Simulation summary

a collision-limit estimate on PBE0-D3(BJ) predicts that the gas-phase reaction P(NMe2) → P + NMe2 (remark: not checked against measurements) has a log10 k_∞ (s⁻¹), upper bound, 200 °C of -13.2, a log10 k_∞ (s⁻¹), upper bound, 300 °C of -7.9 and a log10 k_∞ (s⁻¹), upper bound, 400 °C of -4.2.
a collision-limit estimate on ωB97M(2)//PBE0-D3(BJ) gives the gas-phase reaction Ca(dmae)2 → Ca(dmae) + dmae (dmae: 2-dimethylaminoethoxo) (remark: not checked against measurements) a log10 k_∞ (s⁻¹), upper bound, 200 °C of -29.4, a log10 k_∞ (s⁻¹), upper bound, 300 °C of -20.6 and a log10 k_∞ (s⁻¹), upper bound, 400 °C of -14.5.
a collision-limit estimate on r2SCAN-D4//PBE0-D3(BJ) predicts that the gas-phase reaction YCp2(iPr) → YCp2 + iPr (remark: not checked against measurements) has a log10 k_∞ (s⁻¹), upper bound, 200 °C of -5.9, a log10 k_∞ (s⁻¹), upper bound, 300 °C of -1.4 and a log10 k_∞ (s⁻¹), upper bound, 400 °C of 1.8.
a collision-limit estimate on r2SCAN-D4//PBE0-D3(BJ) predicts that the gas-phase reaction Ca(OiPr)2 → Ca(OiPr) + OiPr (remark: not checked against measurements) has a log10 k_∞ (s⁻¹), upper bound, 200 °C of -24.4, a log10 k_∞ (s⁻¹), upper bound, 300 °C of -16.9 and a log10 k_∞ (s⁻¹), upper bound, 400 °C of -11.6.
a collision-limit estimate on CCSD(T)//PBE0-D3(BJ) gives the gas-phase reaction Si(OH)3 → Si(OH)2 + OH (remark: not checked against measurements) a log10 k_∞ (s⁻¹), upper bound, 200 °C of -19.1, a log10 k_∞ (s⁻¹), upper bound, 300 °C of -12.8 and a log10 k_∞ (s⁻¹), upper bound, 400 °C of -8.4.
a collision-limit estimate on r2SCAN-D4//PBE0-D3(BJ) predicts that the gas-phase reaction Hf(NMe2)3(OtBu) → Hf(NMe2)3 + OtBu (remark: not checked against measurements) has a log10 k_∞ (s⁻¹), upper bound, 200 °C of -35.1, a log10 k_∞ (s⁻¹), upper bound, 300 °C of -25.6 and a log10 k_∞ (s⁻¹), upper bound, 400 °C of -18.9.
a collision-limit estimate on PBE0-D3(BJ) gives the gas-phase reaction [BeCl2]2 → 2 BeCl2 (remark: not checked against measurements) a log10 k_∞ (s⁻¹), upper bound, 200 °C of 4.4, a log10 k_∞ (s⁻¹), upper bound, 300 °C of 6.6 and a log10 k_∞ (s⁻¹), upper bound, 400 °C of 8.1.
a collision-limit estimate on PBE0-D3(BJ) gives the gas-phase reaction Zn(MeCp)2 → Zn(MeCp) + MeCp (remark: not checked against measurements) a log10 k_∞ (s⁻¹), upper bound, 200 °C of -6.1, a log10 k_∞ (s⁻¹), upper bound, 300 °C of -1.5 and a log10 k_∞ (s⁻¹), upper bound, 400 °C of 1.7.
a collision-limit estimate on r2SCAN-D4//PBE0-D3(BJ) predicts that the gas-phase reaction FeI2 → FeI + I (remark: not checked against measurements; a ground state's spin is unsure) has a log10 k_∞ (s⁻¹), upper bound, 200 °C of -20.2, a log10 k_∞ (s⁻¹), upper bound, 300 °C of -13.8 and a log10 k_∞ (s⁻¹), upper bound, 400 °C of -9.3.
a collision-limit estimate on ωB97M-V//PBE0-D3(BJ) predicts that the gas-phase reaction Si(nBu)F3 → SiF3 + nBu (remark: not checked against measurements) has a log10 k_∞ (s⁻¹), upper bound, 200 °C of -26.1, a log10 k_∞ (s⁻¹), upper bound, 300 °C of -18.0 and a log10 k_∞ (s⁻¹), upper bound, 400 °C of -12.3.
a collision-limit estimate on r2SCAN-D4//PBE0-D3(BJ) predicts that the gas-phase reaction BiMe2(OSiMe3) → BiMe2 + OSiMe3 (remark: not checked against measurements) has a log10 k_∞ (s⁻¹), upper bound, 200 °C of -14.8, a log10 k_∞ (s⁻¹), upper bound, 300 °C of -8.9 and a log10 k_∞ (s⁻¹), upper bound, 400 °C of -4.7.
a collision-limit estimate on r2SCAN-D4//PBE0-D3(BJ) gives the gas-phase reaction GeEtCl3 → GeCl3 + Et (remark: not checked against measurements) a log10 k_∞ (s⁻¹), upper bound, 200 °C of -11.8, a log10 k_∞ (s⁻¹), upper bound, 300 °C of -6.3 and a log10 k_∞ (s⁻¹), upper bound, 400 °C of -2.4.
a collision-limit estimate on r2SCAN-D4//PBE0-D3(BJ) gives the gas-phase reaction ZnCl(OSiH3) → ZnCl + OSiH3 (remark: not checked against measurements) a log10 k_∞ (s⁻¹), upper bound, 200 °C of -26.9, a log10 k_∞ (s⁻¹), upper bound, 300 °C of -19.1 and a log10 k_∞ (s⁻¹), upper bound, 400 °C of -13.6.
a collision-limit estimate on r2SCAN-D4//PBE0-D3(BJ) predicts that the gas-phase reaction TiCp2Me2 → TiCp2Me + Me (remark: not checked against measurements) has a log10 k_∞ (s⁻¹), upper bound, 200 °C of 0.5, a log10 k_∞ (s⁻¹), upper bound, 300 °C of 3.7 and a log10 k_∞ (s⁻¹), upper bound, 400 °C of 5.9.
a collision-limit estimate on r2SCAN-D4//PBE0-D3(BJ) gives the gas-phase reaction BiMe2(OMe) → BiMe2 + OMe (remark: not checked against measurements) a log10 k_∞ (s⁻¹), upper bound, 200 °C of -7.2, a log10 k_∞ (s⁻¹), upper bound, 300 °C of -2.7 and a log10 k_∞ (s⁻¹), upper bound, 400 °C of 0.4.
a collision-limit estimate on ωB97M(2)//PBE0-D3(BJ) gives the gas-phase reaction Ir(dmp)3 → Ir(dmp)2 + dmp (dmp: 3-dimethylaminopropyl) (remark: not checked against measurements) a log10 k_∞ (s⁻¹), upper bound, 200 °C of -10.9, a log10 k_∞ (s⁻¹), upper bound, 300 °C of -5.1 and a log10 k_∞ (s⁻¹), upper bound, 400 °C of -0.9.
a collision-limit estimate on ωB97M-V//PBE0-D3(BJ) predicts that the gas-phase reaction Mo(CO)5(PH3) → Mo(CO)5 + PH3 (remark: not checked against measurements) has a log10 k_∞ (s⁻¹), upper bound, 200 °C of 1.5, a log10 k_∞ (s⁻¹), upper bound, 300 °C of 4.1 and a log10 k_∞ (s⁻¹), upper bound, 400 °C of 6.0.
a collision-limit estimate on ωB97M(2)//PBE0-D3(BJ) predicts that the gas-phase reaction GeCl2(OiPr)2 → GeCl2(OiPr) + OiPr (remark: not checked against measurements) has a log10 k_∞ (s⁻¹), upper bound, 200 °C of -21.4, a log10 k_∞ (s⁻¹), upper bound, 300 °C of -14.1 and a log10 k_∞ (s⁻¹), upper bound, 400 °C of -8.9.
a collision-limit estimate on PBE0-D3(BJ) predicts that the gas-phase reaction SnCl2(NH2Me) → SnCl2 + MeNH2 (remark: not checked against measurements) has a log10 k_∞ (s⁻¹), upper bound, 200 °C of 6.2, a log10 k_∞ (s⁻¹), upper bound, 300 °C of 8.3 and a log10 k_∞ (s⁻¹), upper bound, 400 °C of 9.7.
a collision-limit estimate on r2SCAN-D4//PBE0-D3(BJ) gives the gas-phase reaction BiH2I → BiH2 + I (remark: not checked against measurements) a log10 k_∞ (s⁻¹), upper bound, 200 °C of -5.7, a log10 k_∞ (s⁻¹), upper bound, 300 °C of -2.0 and a log10 k_∞ (s⁻¹), upper bound, 400 °C of 0.6.
a collision-limit estimate on ωB97M(2)//PBE0-D3(BJ) predicts that the gas-phase reaction Ir(hfac)3 → Ir(hfac)2 + hfac (hfac: hexafluoroacetylacetonato) (remark: not checked against measurements) has a log10 k_∞ (s⁻¹), upper bound, 200 °C of -16.7, a log10 k_∞ (s⁻¹), upper bound, 300 °C of -9.9 and a log10 k_∞ (s⁻¹), upper bound, 400 °C of -5.1.
a collision-limit estimate on CCSD(T)//PBE0-D3(BJ) gives the gas-phase reaction InMe2(iPr) → InMe2 + iPr (remark: not checked against measurements) a log10 k_∞ (s⁻¹), upper bound, 200 °C of -6.4, a log10 k_∞ (s⁻¹), upper bound, 300 °C of -2.0 and a log10 k_∞ (s⁻¹), upper bound, 400 °C of 1.1.
a collision-limit estimate on r2SCAN-D4//PBE0-D3(BJ) predicts that the gas-phase reaction As(SiH3)3 → As(SiH3)2 + SiH3 (remark: not checked against measurements) has a log10 k_∞ (s⁻¹), upper bound, 200 °C of -10.5, a log10 k_∞ (s⁻¹), upper bound, 300 °C of -5.4 and a log10 k_∞ (s⁻¹), upper bound, 400 °C of -1.9.
a collision-limit estimate on CCSD(T)//PBE0-D3(BJ) predicts that the gas-phase reaction HfEt(NMe2)3 → Hf(NMe2)3 + Et (remark: not checked against measurements) has a log10 k_∞ (s⁻¹), upper bound, 200 °C of -14.6, a log10 k_∞ (s⁻¹), upper bound, 300 °C of -8.7 and a log10 k_∞ (s⁻¹), upper bound, 400 °C of -4.5.
a collision-limit estimate on PBE0-D3(BJ) predicts that the gas-phase reaction RhCp(C2H4)(CO) → RhCp(C2H4) + CO (remark: not checked against measurements) has a log10 k_∞ (s⁻¹), upper bound, 200 °C of -6.3, a log10 k_∞ (s⁻¹), upper bound, 300 °C of -2.1 and a log10 k_∞ (s⁻¹), upper bound, 400 °C of 0.9.
a collision-limit estimate on PBE0-D3(BJ) predicts that the gas-phase reaction TaF4(SH) → TaF4 + SH (remark: not checked against measurements) has a log10 k_∞ (s⁻¹), upper bound, 200 °C of -18.2, a log10 k_∞ (s⁻¹), upper bound, 300 °C of -11.9 and a log10 k_∞ (s⁻¹), upper bound, 400 °C of -7.5.
a collision-limit estimate on CCSD(T)//PBE0-D3(BJ) predicts that the gas-phase reaction Hf(NMe2)4(NH3) → Hf(NMe2)4 + NH3 (remark: not checked against measurements) has a log10 k_∞ (s⁻¹), upper bound, 200 °C of 12.9.
a collision-limit estimate on ωB97M(2)//PBE0-D3(BJ) gives the gas-phase reaction SbCl2(OtBu) → SbCl2 + OtBu (remark: not checked against measurements) a log10 k_∞ (s⁻¹), upper bound, 200 °C of -15.1, a log10 k_∞ (s⁻¹), upper bound, 300 °C of -9.0 and a log10 k_∞ (s⁻¹), upper bound, 400 °C of -4.8.
a collision-limit estimate on ωB97M(2)//PBE0-D3(BJ) gives the gas-phase reaction GeH3(SMe) → GeH3 + SMe (remark: not checked against measurements) a log10 k_∞ (s⁻¹), upper bound, 200 °C of -16.4, a log10 k_∞ (s⁻¹), upper bound, 300 °C of -10.5 and a log10 k_∞ (s⁻¹), upper bound, 400 °C of -6.3.
a collision-limit estimate on CCSD(T)//PBE0-D3(BJ) predicts that the gas-phase reaction SiCl(OMe)3 → Si(OMe)3 + Cl (remark: not checked against measurements) has a log10 k_∞ (s⁻¹), upper bound, 200 °C of -37.7, a log10 k_∞ (s⁻¹), upper bound, 300 °C of -28.1 and a log10 k_∞ (s⁻¹), upper bound, 400 °C of -21.4.
a collision-limit estimate on CCSD(T)//PBE0-D3(BJ) predicts that the gas-phase reaction GaMe2(SiH3) → GaMe2 + SiH3 (remark: not checked against measurements) has a log10 k_∞ (s⁻¹), upper bound, 200 °C of -14.5, a log10 k_∞ (s⁻¹), upper bound, 300 °C of -8.9 and a log10 k_∞ (s⁻¹), upper bound, 400 °C of -5.0.
a collision-limit estimate on r2SCAN-D4//PBE0-D3(BJ) gives the gas-phase reaction AlMe2(OCH2CF3) → AlMe2 + OCH2CF3 (remark: not checked against measurements) a log10 k_∞ (s⁻¹), upper bound, 200 °C of -33.5, a log10 k_∞ (s⁻¹), upper bound, 300 °C of -24.3 and a log10 k_∞ (s⁻¹), upper bound, 400 °C of -17.8.